First-principles data

AlBe$_{4}$CuO$_{6}$ in P6$_{3}$/mmc by r2SCAN+U -> ΔH$_{f}$ -2.82 eV/atom
Al$_{12}$LaSrBaLi$_{4}$CsN$_{16}$ in I-4 by DFT-r2SCAN -> theoretical energy gap 3.05 eV
MoP$_{2}$ in Cmc2$_{1}$ by DFT-r2SCAN -> mass density 5.92 g/cc, decomposition energy ΔE$_{d}$ (compound minus competing phases) -21 meV per atom, atomisation energy per atom 4.69 eV/atom, N(E$_{F}$) 0.17 per eV per atom
MoSn$_{15}$Ti$_{8}$O$_{48}$ in Cmm2 by DFT-HSE06 -> theoretical energy gap 1.63 eV
Al$_{4}$Zr$_{2}$C$_{5}$ in R-3m, neutral Al vacancy (V$_{\mathrm{Al}}$), Al-rich regime by DFT-r2SCAN -> E$_{form}$ 3.20 eV
ZnV in Cmme by DFT-r2SCAN -> volume per atom 13.5 A^3/atom
Co$_{3}$TlS$_{5}$ in C2/m by DFT-HSE06 -> theoretical smallest direct band-gap energy E$_{g}$,dir 1.31 eV, theoretical band gap including spin-orbit coupling 0.74 eV
Bi$_{2}$OF$_{4}$ in Cmcm by DFT-HSE06 -> theoretical energy gap 4.03 eV
AlLiSiTeSe$_{3}$ in P1 by derived from HSE06, and from the study of doping limits (r2SCAN+rVV10, against HSE06's band edges) -> Fermi energy range ΔE$_{F}$ between the two doping limits 0.97 eV
InAlP2 in Pmc21 by DFT-HSE06 -> magnetic moment 0.00 μB per atom
KBa$_{7}$Sr$_{7}$Cm(O$_{2}$)$_{16}$ in P1 by DFT-r2SCAN -> mass density 5.27 g/cc, decomposition energy ΔE$_{d}$ (compound minus competing phases) 48 meV per atom, atomisation energy per atom 4.58 eV/atom
BaOHI in Pnma by r2SCAN+rVV10 -> hole self-trapping energy 0.56 eV, energy of the self-trapped hole level above the valence band maximum 1.69 eV
AlLaCaSiN$_{4}$ in I-4 by DFT-HSE06 -> theoretical energy gap 4.15 eV
InSe in R-3m by the study of doping limits (r2SCAN+rVV10, against HSE06's band edges) -> VBM-referenced Fermi energy at the hole-doping limit 0.05 eV
G-phase Ni$_{16}$Mn$_{6}$Si$_{7}$, elements: metals by DFT-r2SCAN -> minimum swap energy ΔE$_{swap}$ over pairs of unlike atoms 1.31 eV
Sb2AsS2 in C2/m by r2SCAN+D4 -> magnetic moment 0.00 μB per atom